TiN(001)/a-SiO₂/TiN(001) stack with 1.7 extra O atoms per nm², Si atom (bonded to 3 O at 1.66 to 1.74 Å and 1 Ti at 2.78 Å; 1.2 Å from the defect's centre; 2.6 Å into the amorphous SiO2 from the electrode's outer plane) at an O vacancy (1.9 Å into the amorphous SiO2 from the electrode's outer plane) in a stack
functional: r2SCAN ΔSCF
remark: atoms' shifts narrowly missed their lab check; one small model of the interface; the oxide's binding energies are probably too high
Si 2p core-electron binding energy (CEBE) from the Fermi level, with one-line calibration to experiment: 101.53 eV

m-phase HfO₂(010) film between TiN(001) contacts with 3.7 added oxygen atoms per square nanometer, added Si atom (bonded to 4 O at 1.61 to 1.69 Å; 3.6 Å into the monoclinic HfO2(010) from the electrode's outer plane) at Si on Hf's site (3.6 Å into the monoclinic HfO2(010) from the electrode's outer plane) in a stack
functional: LAK ΔSCF on r2SCAN geometries
remark: atoms' shifts narrowly missed their lab check; one small model of the interface; includes a wider rearrangement of the stack; the oxide's binding energies are probably too high
Si 2p core-electron binding energy (CEBE) from the Fermi level, with one-line calibration to experiment: 103.19 eV